Relaxed structures from a DFT study of interstitial Cu at the 90° Shockley partial in Ge (Fd-3m)

They can include metastable forms and reference structures, such as a clean host or a free molecule. Learned potentials proposed many of the starting structures, and made any amorphous part.

The defect in the dipole's cell (CuGe576, charge -1), relaxed in r2SCAN:
577
Lattice="19.6666 -19.7399 -0.006 21.9507 19.7399 -0.0039 0 0 16.0607" pbc="T T T"
Ge 17.195 -13.561 0.033
Ge 24.111 -13.554 0.036
Ge 19.505 -12.736 0.028
Ge 26.376 -12.679 0.031
Ge 12.456 -10.29 0.024
Ge 7.799 -6.951 0.049
Ge 10.13 -6.046 0.045
Ge 32.087 3.524 0.028
Ge 32.079 6.042 0.022
Ge 34.412 6.945 0.031
Ge 27.412 9.451 -0.003
Ge 29.752 10.283 0.025
Ge 15.835 12.713 0.028
Ge 22.713 12.744 0.029
Ge 18.111 13.562 0.026
Ge 25.025 13.566 0.04
Ge 21.944 -16.856 0.085
Ge 17.302 -16.021 0.068
Ge 10.119 -3.522 0.069
Ge 33.222 -2.997 0.063
Ge 5.281 -2.87 0.105
Ge 39.691 -0.413 0.13
Ge 36.951 2.871 0.069
Ge 9.04 3.033 0.115
Ge 4.545 3.731 0.093
Ge 18.023 16.009 0.067
Ge 24.926 16.027 0.08
Ge 20.291 16.861 0.077
Ge 2.599 0.423 0.178
Ge 37.361 0.419 0.16
Ge 4.95 -0.409 0.255
Ge 32.777 -0.615 0.381
Ge 9.488 0.654 0.544
Ge 11.859 0.671 1.496
Ge 30.442 -0.522 1.65
Ge 16.437 -0.415 1.773
Ge 18.795 0.413 1.842
Ge 25.715 0.415 1.813
Ge 29.779 -10.213 1.945
Ge 32.087 -7.066 1.944
Ge 20.658 -6.166 1.95
Ge 27.544 -6.141 1.935
Ge 20.766 -3.704 1.913
Ge 27.627 -3.691 1.908
Ge 13.726 -3.632 1.9
Ge 16.127 -2.865 1.899
Ge 23.097 -2.862 1.91
Ge 29.947 -2.938 1.908
Ge 23.363 -0.408 1.856
Ge 19.092 2.866 1.9
Ge 26.055 2.863 1.91
Ge 12.306 3.053 1.868
Ge 28.457 3.625 1.901
Ge 21.426 3.707 1.914
Ge 14.618 3.76 1.885
Ge 14.677 6.201 1.926
Ge 16.977 7.004 1.948
Ge 10.123 7.112 1.942
Ge 12.434 10.256 1.949
Ge 13.673 -13.606 2.043
Ge 20.67 -13.561 2.042
Ge 15.997 -12.755 2.034
Ge 22.962 -12.726 2.037
Ge 15.97 -10.281 2.002
Ge 22.925 -10.268 1.996
Ge 18.298 -9.46 1.993
Ge 11.288 -9.432 2.035
Ge 25.216 -9.416 1.987
Ge 18.33 -6.994 1.955
Ge 25.242 -6.967 1.954
Ge 11.303 -6.92 2.04
Ge 34.36 -6.219 2.038
Ge 13.66 -6.119 1.957
Ge 33.377 2.731 2.044
Ge 28.536 6.111 1.964
Ge 21.539 6.169 1.95
Ge 7.853 6.263 2.049
Ge 30.897 6.905 2.018
Ge 23.87 6.995 1.96
Ge 30.919 9.419 2.033
Ge 16.998 9.45 1.986
Ge 23.906 9.46 1.997
Ge 19.292 10.286 1.995
Ge 26.237 10.277 2.008
Ge 19.255 12.741 2.033
Ge 26.213 12.751 2.043
Ge 21.549 13.57 2.042
Ge 18.489 -16.852 2.085
Ge 20.778 -16.019 2.085
Ge 6.589 -6.149 2.062
Ge 34.307 -3.785 2.082
Ge 6.511 -3.673 2.1
Ge 36.556 -2.905 2.08
Ge 8.828 -2.769 2.115
Ge 5.692 2.897 2.112
Ge 35.705 3.656 2.067
Ge 7.912 3.83 2.111
Ge 21.447 16.026 2.082
Ge 23.738 16.856 2.095
Ge 36.281 -0.454 2.166
Ge 1.489 -0.418 2.18
Ge 40.762 0.424 2.156
Ge 33.926 0.287 2.335
Ge 6.057 0.445 2.289
Ge 8.435 -0.325 2.48
Cu 31.421 1.176 3.172
Ge 12.925 -0.311 3.579
Ge 29.044 0.251 3.706
Ge 15.32 0.426 3.756
Ge 28.63 -7.01 3.943
Ge 30.943 -6.299 3.942
Ge 30.937 -3.894 3.927
Ge 17.275 -3.703 3.914
Ge 24.19 -3.71 3.924
Ge 19.634 -2.878 3.917
Ge 26.499 -2.892 3.911
Ge 12.557 -2.763 3.899
Ge 19.905 -0.421 3.86
Ge 26.693 -0.449 3.858
Ge 22.251 0.425 3.871
Ge 29.543 2.724 3.926
Ge 15.665 2.873 3.884
Ge 22.554 2.878 3.921
Ge 17.984 3.698 3.911
Ge 24.915 3.705 3.923
Ge 11.258 3.939 3.9
Ge 11.262 6.341 3.938
Ge 13.577 7.046 3.938
Ge 17.186 -13.569 4.048
Ge 19.496 -12.744 4.043
Ge 26.374 -12.682 4.045
Ge 12.451 -10.301 4.04
Ge 19.46 -10.283 4.005
Ge 26.342 -10.248 3.999
Ge 14.79 -9.46 4.006
Ge 21.769 -9.454 3.998
Ge 28.63 -9.43 3.953
Ge 14.821 -6.973 3.969
Ge 21.793 -6.997 3.963
Ge 17.173 -6.17 3.957
Ge 24.099 -6.161 3.957
Ge 32.062 6.026 4.036
Ge 18.088 6.158 3.951
Ge 25.023 6.17 3.965
Ge 34.407 6.927 4.044
Ge 20.4 6.994 3.962
Ge 27.378 6.969 3.974
Ge 13.579 9.466 3.957
Ge 20.433 9.455 3.998
Ge 27.412 9.452 4.012
Ge 15.869 10.276 3.998
Ge 22.745 10.282 4.009
Ge 29.753 10.281 4.041
Ge 15.834 12.712 4.041
Ge 22.713 12.744 4.045
Ge 18.107 13.566 4.049
Ge 21.943 -16.857 4.102
Ge 17.288 -16.03 4.083
Ge 24.109 -13.556 4.051
Ge 7.8 -6.952 4.064
Ge 10.131 -6.047 4.06
Ge 10.121 -3.522 4.083
Ge 33.144 -2.955 4.082
Ge 5.281 -2.871 4.121
Ge 36.934 2.859 4.089
Ge 9.041 3.032 4.13
Ge 32.107 3.477 4.08
Ge 4.544 3.73 4.109
Ge 25.026 13.566 4.056
Ge 18.016 16.016 4.096
Ge 24.926 16.027 4.096
Ge 20.284 16.862 4.098
Ge 39.646 -0.416 4.169
Ge 2.597 0.422 4.197
Ge 37.292 0.402 4.204
Ge 4.949 -0.409 4.272
Ge 32.661 -0.552 4.424
Ge 9.491 0.654 4.559
Ge 11.862 0.671 5.511
Ge 30.274 -0.634 5.621
Ge 16.436 -0.415 5.791
Ge 27.515 -6.19 5.949
Ge 27.567 -3.756 5.923
Ge 20.762 -3.705 5.933
Ge 13.726 -3.633 5.915
Ge 29.868 -3.024 5.913
Ge 16.127 -2.866 5.915
Ge 23.09 -2.864 5.931
Ge 23.327 -0.407 5.897
Ge 18.792 0.412 5.862
Ge 25.66 0.431 5.879
Ge 19.091 2.865 5.916
Ge 26.05 2.872 5.935
Ge 12.306 3.053 5.883
Ge 21.424 3.707 5.931
Ge 14.618 3.76 5.9
Ge 14.677 6.201 5.941
Ge 15.997 -12.751 6.049
Ge 15.97 -10.278 6.018
Ge 22.914 -10.281 6.011
Ge 29.777 -10.213 5.958
Ge 18.298 -9.459 6.008
Ge 11.288 -9.433 6.049
Ge 25.203 -9.437 6.003
Ge 32.085 -7.073 5.955
Ge 18.329 -6.994 5.971
Ge 25.217 -6.996 5.969
Ge 20.657 -6.167 5.967
Ge 34.349 -6.207 6.035
Ge 13.66 -6.12 5.972
Ge 28.461 3.637 5.964
Ge 28.534 6.121 5.981
Ge 21.539 6.169 5.967
Ge 30.9 6.901 6.046
Ge 16.978 7.003 5.963
Ge 23.869 6.996 5.977
Ge 10.122 7.112 5.957
Ge 16.998 9.449 5.999
Ge 30.92 9.416 6.046
Ge 23.907 9.461 6.012
Ge 12.434 10.251 5.963
Ge 19.292 10.285 6.011
Ge 26.237 10.278 6.024
Ge 19.255 12.739 6.05
Ge 18.483 -16.854 6.1
Ge 20.773 -16.023 6.1
Ge 13.673 -13.598 6.064
Ge 20.664 -13.567 6.057
Ge 22.956 -12.735 6.052
Ge 11.303 -6.92 6.054
Ge 6.59 -6.15 6.076
Ge 34.283 -3.765 6.08
Ge 6.513 -3.673 6.115
Ge 36.525 -2.881 6.097
Ge 8.83 -2.77 6.13
Ge 33.402 2.766 6.125
Ge 5.693 2.897 6.127
Ge 35.715 3.669 6.091
Ge 7.913 3.831 6.125
Ge 7.853 6.263 6.064
Ge 26.215 12.751 6.058
Ge 21.549 13.57 6.058
Ge 21.446 16.026 6.099
Ge 23.737 16.856 6.111
Ge 1.485 -0.419 6.197
Ge 36.153 -0.43 6.227
Ge 40.755 0.423 6.173
Ge 6.061 0.445 6.302
Ge 33.757 0.317 6.404
Ge 8.437 -0.325 6.494
Ge 12.925 -0.311 7.595
Ge 29.199 0.317 7.661
Ge 26.819 -0.416 7.833
Ge 15.319 0.427 7.773
Ge 30.94 -3.915 7.926
Ge 17.273 -3.703 7.932
Ge 24.205 -3.692 7.942
Ge 19.63 -2.878 7.937
Ge 26.519 -2.866 7.923
Ge 12.558 -2.763 7.914
Ge 19.893 -0.421 7.887
Ge 22.233 0.428 7.908
Ge 29.636 2.757 7.947
Ge 15.665 2.874 7.9
Ge 22.55 2.88 7.94
Ge 17.983 3.698 7.926
Ge 24.911 3.709 7.948
Ge 11.258 3.939 7.915
Ge 19.462 -10.279 8.021
Ge 26.339 -10.252 8.014
Ge 14.792 -9.455 8.022
Ge 21.772 -9.449 8.014
Ge 28.629 -9.438 7.971
Ge 14.821 -6.97 7.985
Ge 21.799 -6.989 7.98
Ge 28.627 -7.021 7.958
Ge 30.942 -6.314 7.956
Ge 17.173 -6.169 7.974
Ge 24.108 -6.15 7.973
Ge 18.089 6.157 7.965
Ge 25.021 6.174 7.984
Ge 11.262 6.342 7.952
Ge 13.577 7.046 7.953
Ge 20.4 6.994 7.978
Ge 27.377 6.972 7.994
Ge 13.577 9.466 7.972
Ge 20.434 9.454 8.013
Ge 27.412 9.455 8.028
Ge 15.865 10.284 8.005
Ge 22.745 10.282 8.024
Ge 15.829 12.722 8.043
Ge 21.943 -16.857 8.115
Ge 17.296 -16.025 8.102
Ge 17.187 -13.564 8.064
Ge 24.108 -13.558 8.066
Ge 19.498 -12.74 8.058
Ge 26.373 -12.686 8.061
Ge 12.454 -10.292 8.056
Ge 7.801 -6.952 8.078
Ge 10.132 -6.046 8.074
Ge 10.122 -3.522 8.098
Ge 33.159 -2.997 8.116
Ge 5.284 -2.871 8.135
Ge 36.942 2.871 8.112
Ge 9.041 3.033 8.145
Ge 32.087 3.513 8.086
Ge 4.544 3.729 8.123
Ge 32.074 6.035 8.067
Ge 34.407 6.942 8.064
Ge 29.754 10.282 8.054
Ge 22.715 12.744 8.059
Ge 18.104 13.572 8.058
Ge 25.027 13.566 8.07
Ge 18.005 16.024 8.103
Ge 24.929 16.027 8.11
Ge 20.277 16.864 8.11
Ge 39.632 -0.414 8.18
Ge 2.603 0.423 8.207
Ge 37.271 0.41 8.22
Ge 4.954 -0.409 8.284
Ge 32.687 -0.617 8.502
Ge 9.492 0.655 8.572
Ge 11.861 0.672 9.525
Ge 30.334 -0.637 9.571
Ge 16.431 -0.414 9.81
Ge 20.768 -3.702 9.949
Ge 27.589 -3.736 9.934
Ge 13.725 -3.632 9.932
Ge 29.903 -3.025 9.916
Ge 16.125 -2.865 9.932
Ge 23.099 -2.859 9.947
Ge 23.374 -0.405 9.9
Ge 18.785 0.415 9.885
Ge 25.73 0.422 9.865
Ge 19.089 2.867 9.933
Ge 26.066 2.871 9.947
Ge 12.306 3.054 9.898
Ge 21.422 3.709 9.949
Ge 14.617 3.762 9.915
Ge 15.971 -10.276 10.034
Ge 22.919 -10.274 10.027
Ge 29.777 -10.217 9.976
Ge 18.3 -9.457 10.024
Ge 25.209 -9.429 10.018
Ge 32.085 -7.078 9.973
Ge 18.332 -6.991 9.987
Ge 25.229 -6.984 9.984
Ge 20.66 -6.164 9.983
Ge 27.528 -6.176 9.963
Ge 13.66 -6.118 9.988
Ge 28.472 3.637 9.955
Ge 28.54 6.121 9.996
Ge 14.675 6.203 9.957
Ge 21.537 6.171 9.983
Ge 16.976 7.005 9.974
Ge 23.867 6.998 9.994
Ge 10.122 7.109 9.973
Ge 16.997 9.451 10.007
Ge 23.906 9.463 10.028
Ge 12.433 10.248 9.981
Ge 19.291 10.287 10.022
Ge 26.236 10.28 10.038
Ge 18.491 -16.85 10.115
Ge 20.78 -16.019 10.114
Ge 13.673 -13.592 10.08
Ge 20.668 -13.562 10.072
Ge 15.998 -12.749 10.066
Ge 22.96 -12.73 10.067
Ge 11.288 -9.428 10.065
Ge 11.303 -6.917 10.07
Ge 34.358 -6.233 10.058
Ge 6.59 -6.148 10.09
Ge 34.297 -3.801 10.107
Ge 6.514 -3.673 10.129
Ge 36.528 -2.885 10.115
Ge 8.831 -2.769 10.144
Ge 33.386 2.766 10.123
Ge 5.694 2.897 10.141
Ge 35.704 3.674 10.105
Ge 7.913 3.83 10.14
Ge 7.853 6.261 10.08
Ge 30.903 6.914 10.062
Ge 30.919 9.424 10.064
Ge 19.254 12.741 10.059
Ge 26.215 12.753 10.072
Ge 21.549 13.57 10.07
Ge 21.448 16.026 10.108
Ge 23.739 16.855 10.122
Ge 1.49 -0.419 10.202
Ge 40.763 0.427 10.174
Ge 36.174 -0.431 10.258
Ge 6.064 0.445 10.315
Ge 33.786 0.32 10.444
Ge 8.44 -0.324 10.508
Ge 12.919 -0.31 11.611
Ge 29.297 0.306 11.687
Ge 26.886 -0.41 11.835
Ge 15.312 0.428 11.789
Ge 30.956 -3.898 11.949
Ge 17.277 -3.7 11.946
Ge 26.542 -2.856 11.938
Ge 12.555 -2.762 11.93
Ge 19.914 -0.419 11.895
Ge 22.265 0.427 11.911
Ge 29.649 2.764 11.947
Ge 15.663 2.875 11.915
Ge 17.98 3.703 11.941
Ge 11.258 3.938 11.931
Ge 19.467 -10.275 12.037
Ge 26.343 -10.247 12.03
Ge 14.795 -9.452 12.038
Ge 21.777 -9.444 12.03
Ge 28.632 -9.43 11.986
Ge 14.823 -6.967 12
Ge 21.807 -6.984 11.994
Ge 28.634 -7.011 11.975
Ge 30.948 -6.301 11.972
Ge 17.176 -6.167 11.989
Ge 24.117 -6.142 11.988
Ge 24.223 -3.684 11.955
Ge 19.636 -2.874 11.952
Ge 22.558 2.881 11.952
Ge 24.919 3.707 11.958
Ge 18.085 6.163 11.98
Ge 25.025 6.173 11.996
Ge 11.262 6.341 11.97
Ge 13.575 7.047 11.971
Ge 20.398 6.996 11.992
Ge 27.379 6.974 12.006
Ge 13.577 9.467 11.992
Ge 20.433 9.456 12.026
Ge 27.412 9.457 12.042
Ge 15.871 10.269 12.022
Ge 22.744 10.284 12.038
Ge 21.947 -16.855 12.129
Ge 17.299 -16.02 12.114
Ge 17.193 -13.56 12.079
Ge 24.111 -13.555 12.081
Ge 19.503 -12.736 12.073
Ge 26.376 -12.682 12.076
Ge 12.456 -10.287 12.071
Ge 7.8 -6.948 12.093
Ge 10.131 -6.044 12.09
Ge 10.12 -3.521 12.114
Ge 33.186 -3.004 12.134
Ge 5.284 -2.871 12.148
Ge 36.945 2.876 12.12
Ge 32.094 3.521 12.094
Ge 4.547 3.731 12.138
Ge 32.079 6.042 12.079
Ge 34.411 6.949 12.08
Ge 29.752 10.288 12.07
Ge 15.839 12.7 12.061
Ge 22.714 12.745 12.073
Ge 18.108 13.567 12.072
Ge 25.026 13.566 12.084
Ge 18.017 16.018 12.115
Ge 24.928 16.026 12.123
Ge 20.287 16.862 12.122
Ge 39.664 -0.413 12.184
Ge 2.608 0.424 12.215
Ge 37.32 0.419 12.225
Ge 9.04 3.032 12.161
Ge 4.957 -0.409 12.295
Ge 32.755 -0.619 12.546
Ge 9.488 0.654 12.591
Ge 11.857 0.671 13.543
Ge 30.406 -0.619 13.641
Ge 16.433 -0.414 13.819
Ge 13.725 -3.631 13.946
Ge 29.923 -3.002 13.94
Ge 16.125 -2.864 13.945
Ge 23.402 -0.403 13.907
Ge 18.789 0.416 13.889
Ge 25.77 0.42 13.871
Ge 19.09 2.868 13.945
Ge 12.305 3.053 13.914
Ge 14.617 3.761 13.931
Ge 15.975 -10.273 14.049
Ge 22.923 -10.27 14.042
Ge 29.777 -10.212 13.992
Ge 18.304 -9.453 14.039
Ge 25.213 -9.423 14.034
Ge 32.083 -7.064 13.996
Ge 18.336 -6.988 14.002
Ge 25.236 -6.977 13.999
Ge 20.666 -6.16 13.997
Ge 27.536 -6.164 13.981
Ge 13.66 -6.117 14.003
Ge 20.776 -3.698 13.961
Ge 27.608 -3.722 13.953
Ge 23.111 -2.855 13.959
Ge 26.073 2.871 13.956
Ge 28.476 3.639 13.957
Ge 21.423 3.709 13.96
Ge 28.542 6.122 14.007
Ge 14.676 6.201 13.973
Ge 21.538 6.171 13.996
Ge 16.976 7.006 13.995
Ge 23.869 6.996 14.006
Ge 10.122 7.112 13.989
Ge 16.998 9.451 14.031
Ge 23.906 9.462 14.042
Ge 12.431 10.258 13.999
Ge 19.293 10.284 14.038
Ge 18.494 -16.849 14.127
Ge 20.782 -16.017 14.128
Ge 13.681 -13.587 14.093
Ge 20.672 -13.56 14.087
Ge 16.004 -12.745 14.081
Ge 22.963 -12.727 14.082
Ge 11.288 -9.427 14.08
Ge 11.303 -6.917 14.085
Ge 34.366 -6.247 14.069
Ge 6.589 -6.149 14.107
Ge 34.32 -3.825 14.114
Ge 6.511 -3.673 14.146
Ge 36.544 -2.892 14.125
Ge 33.402 2.773 14.125
Ge 35.714 3.681 14.116
Ge 7.853 6.263 14.096
Ge 30.903 6.919 14.072
Ge 30.918 9.428 14.077
Ge 26.236 10.278 14.054
Ge 19.257 12.738 14.074
Ge 26.213 12.751 14.088
Ge 21.55 13.569 14.086
Ge 21.451 16.025 14.124
Ge 23.741 16.855 14.137
Ge 8.828 -2.77 14.16
Ge 1.504 -0.418 14.213
Ge 36.238 -0.433 14.247
Ge 40.786 0.43 14.182
Ge 5.693 2.897 14.158
Ge 7.912 3.831 14.157
Ge 6.057 0.445 14.333
Ge 33.888 0.346 14.448
Ge 8.434 -0.325 14.525
Ge 12.922 -0.311 15.625
Ge 29.305 0.316 15.735
Ge 15.318 0.427 15.802
Ge 12.556 -2.762 15.945
Ge 19.909 -0.419 15.9
Ge 26.894 -0.402 15.868
Ge 22.259 0.424 15.909
Ge 15.665 2.874 15.93
Ge 11.258 3.939 15.946
Ge 26.345 -10.244 16.046
Ge 21.778 -9.443 16.044
Ge 28.634 -9.424 16.003
Ge 14.823 -6.969 16.014
Ge 21.809 -6.982 16.009
Ge 28.637 -7.002 15.993
Ge 30.946 -6.275 15.996
Ge 17.175 -6.168 16.003
Ge 24.12 -6.139 16.003
Ge 30.977 -3.866 15.977
Ge 17.276 -3.701 15.958
Ge 24.228 -3.68 15.97
Ge 19.634 -2.875 15.961
Ge 26.547 -2.846 15.954
Ge 29.642 2.771 15.954
Ge 22.555 2.878 15.963
Ge 17.983 3.7 15.956
Ge 24.915 3.702 15.966
Ge 18.088 6.16 15.996
Ge 25.024 6.169 16.009
Ge 11.262 6.341 15.984
Ge 13.576 7.047 15.985
Ge 20.399 6.996 16.008
Ge 27.379 6.966 16.02
Ge 13.578 9.467 16.004
Ge 20.433 9.456 16.044
Ge 15.869 10.278 16.044
Ge 19.468 -10.274 16.052
Ge 14.794 -9.454 16.052
Ge 22.745 10.283 16.054
